Computed values

Compound; Symmetry; Case; Method; Remark; Result
B_i at the t-MoSi₂(110)/Ru(0001) commensurate interface; -; Γ = 1/1.24 atoms/nm², 7:19 interface supercell, twisted by 4.2°, Ru lattice strained 1.6% and 1.3%; DFT-PBEsol; "not checked against measurements; an idealized interface, with no sites tried inside the Ru"; segregation energy of the most favorable segregation site, with respect to an interstitial site in bulk MoSi₂ (negative for binding) -1.71 eV
ordered Hf₀.₅Zr₀.₅O₂; Pc, monoclinic; nearest-neighbor Si_Hf–V_O pair, O position, neighbour shell 2 Hf + 1 Zr averaging 2.11 Å, spin moment 0 μB at q = 0, 1 μB at q = -1, metastable at q = -1; DFT-r2SCAN; "it has rearranged away from the named sites; such values missed their lab check"; "relaxation energy in charge state 0, from the equilibrium geometry of charge state -1 0.83 eV; mean number of phonons emitted (Huang–Rhys factor) on relaxing in charge state 0 from the charge -1 geometry 20; accepting-mode phonon energy ħΩ for charge state 0, along the 0/-1 configuration coordinate 34 meV; accepting-mode phonon energy ħΩ for charge state -1, along the 0/-1 configuration coordinate 32 meV"
an adatom of Si on free-standing monolayer 1T-HfS2; -; -; DFT-HSE06; -; "stable charge state at midgap Fermi level 2 e; q_max (stable charge states) 2 e; lowest thermodynamically stable charge state 0.00 e"
hydroxyl-covered (0001) face of hexagonal La₂O₃ with an areal density of 10.0 OH nm⁻²; -; reaction OH* + NH3 → NH2* + H2O (surface group's replacement), 1.20 nm² simulation cell; RPBE//r2SCAN+rVV10; not checked against measurements; "reactant adsorption energy (negative if bound) -0.07 eV; reaction energy ΔE, separated reactants → separated products, at the most favorable site found 0.96 eV"
a shorted capacitor of polar (Pca21) ZrO2 (001) between N-ended HfN(111) electrodes; -; 8 cation planes thick, rock-salt HfN strained to fit the film, abrupt single-domain model, polarization counted from cubic fluorite; PBEsol with a finer k-mesh on r2SCAN+rVV10 geometries; "the same calculation in HSE06 missed its lab check; an electrode reconstructed"; "electron barrier height for polarization directed away from the interface 1.66 eV; electron Schottky barrier height with polarization pointing toward the interface 1.85 eV; p-type SBH (polarization away from the interface) 2.18 eV; hole injection barrier at the electrode to which the polarization points 2.00 eV"
β-MoSi₂; P6₂22, hexagonal; Wᵢ center, best-case growth conditions for incorporation, μ_W = -0.25 eV with the elemental standard state as zero; r2SCAN with HSE06 band edges; "an unsure finite-size correction; a lower state may be missing; not checked against measurements"; defect formation energy at the valence band maximum (q = -4) 11.52 eV
alpha-Al₂O₃; R3̄c, rhombohedral; Ta_Al center, μ_tot(q = -3) = 1 μB, μ_tot(q = -4) = 0 μB, q = -3 in a metastable atomic configuration; DD-r2SCAN; "one charge is never the lowest (negative U); an unsure charge correction"; "generalised configuration coordinate offset ΔQ between the -3 and -4 charge states 1.88 amu^½ Å; largest shift in atomic position between the relaxed -3 and -4 charge states 0.19 angstrom"
single Sb adatom on a WSe₂ monolayer; -; -; DFT-PBEsol; "not checked against measurements; a closer site of lower spin may have been missed"; E_b of the adatom relative to the free atom (negative = bound) -0.240 eV